Simulation summary

Formula; Symmetry; System; Method; Remark; Result
tetragonal AlBe₂CuTe₄(102) surface; I4̄2m; -; r2SCAN+rVV10; -; surface energy 0.55 J/m2
In2TiO5; Pnma; -; r2SCANh; -; calculated band gap 3.61 eV
monoclinic Sn₅AlYCa₂Sr₃O₁₈(310) surface; P2₁; -; r²SCAN; -; surface energy 1.37 J/m2
monoclinic Nb₅TaBa₃Si₄O₂₆; Cm; -; r²SCAN; -; "shear modulus 69 GPa; Young's modulus 166 GPa"
orthorhombic W₂TaB(041) surface; Cmcm; -; r²SCAN; -; work function 4.27 eV
TiO(SeO3); C2/m; -; r2SCAN+D4; without LO-TO splitting; highest zone-center phonon 933 cm-1
orthorhombic Li₅Ge₃Sb; Amm2; wavelength: 633, thickness: 10; PBEsol; -; "yellowness b* 1; chroma C* 2; share of sunlight that a flat surface absorbs 27 %; transmittance of daylight through a film 10 nm thick 43 %; width of the hyperbolic range of photon energy 0.64 eV; contrast of the reflectance between polarisations at 633 nm 57 points"
orthorhombic La₂SrSe₂S₂; I2₁2₁2₁; -; Meep, on r2SCAN with the gap of HSE06; a lower bound; wire-grid extinction ratio at 248 nm 66.1 dB
orthorhombic Sn₂Sr₄Se₉; Pbam; -; r2SCAN+rVV10 with independent particles and HSE06's gap, where absorption reaches 1 per μm; -; photon energy at which absorption reaches 1 per μm 1.87 eV
trigonal NF₃(123̄2) surface; P3̄; -; r2SCAN+rVV10; perhaps lowered by a distortion; surface energy 0.07 J/m2
cubic ZnCuSc₂(111) surface; Fm3̄m; -; r2SCAN+rVV10; -; work function 3.19 eV
monoclinic NiMgP₂O₇; Cc; -; r2SCAN+U, with HSE06's ε∞; -; largest longitudinal piezoelectric voltage coefficient 120.4 mV m/N
rhombohedral Ni₃SrBa₂O₉(011̄2) surface; R3̄c; no spin; r2SCAN+U+rVV10; -; ionization potential 4.44 eV
rhombohedral Bi₃LaBa₃; R3c; temperature: 300; derived from AMSET without the carriers' screening of phonons (r2SCAN's bands fitted to HSE06's, with spin-orbit coupling), and from the phonons' Boltzmann equation (r2SCAN); -; peak figure of merit with holes at 900 K for the lattice scaled from 300 K 0.91
thortveitite-type In₂Si₂O₇; -; -; r²SCAN; -; formation energy -2.51 eV/atom
tetragonal HfBiSrO₄; I4mm; -; r²SCAN; -; calculated band gap 0.00 eV